{"compound": "surface reaction HCHO(ad) → CH2(ad) + O(ad) on ethylbenzene-modified Ru(0001) (1.3 molecules nm⁻²)", "system": "1.59 nm² cell, PhEt: ethylbenzene", "method": "rev-vdW-DF2", "remark": "this method missed its lab check on clean surfaces' barriers; any barrier to entering the layer is left out", "transition-state energy referenced to the vapor-phase reactant [eV]": -0.50}
{"compound": "monoclinic HfO2", "space_group": "No. 14", "system": "Mg–H defect pair (Mg(Hf)–H(i)), spin magnetic moments of 0 and 1 μB in charge states +1 and 0, respectively", "method": "HISS", "remark": "one charge is never the lowest (negative U); from an extrapolated curve; such values missed their lab check", "structural relaxation energy of the q = +1 state from the atomic positions of the q = 0 state [eV]": 3.53, "structural relaxation energy of the q = 0 state from the atomic positions of the q = +1 state [eV]": 4.76}
{"compound": "low-cristobalite SiO2(101) (single-silanol coverage: 4.9 nm⁻²)", "system": "band of the O-H stretch of OH bonded to In (2 modes per cell) at the reacting site before the step In-O-H* + HfCl4 → In-O-HfCl3* + HCl (earlier: InMe3 binds at O-H and loses Me as CH4, then H2O replaces the grafted group's Me with OH, releasing CH4 (twice)), lateral cell size 1.6 nm²", "method": "PBEsol", "mean length of the bonds involved in the stretch [Å]": 0.973}
{"compound": "α-Al2O3", "system": "C–F defect pair (CAl–FO), charge +3, spin 1/2, about C1 symmetry, nucleus: O with 3 Al at 1.88 to 2.00 Å, with the most spin", "method": "HSE06", "¹⁷O isotropic hyperfine coupling constant [MHz]": -52.5, "A_dip(¹⁷O) (A∥ = A_iso + 2A_dip) [MHz]": -118, "e²qQ/h for ¹⁷O [MHz]": -12.0, "quadrupolar asymmetry parameter η_Q": 0.22, "Voronoi spin population of the atom [electrons]": 0.757, "l = 0 projected spin population in the atom's PAW sphere [electrons]": 0.012}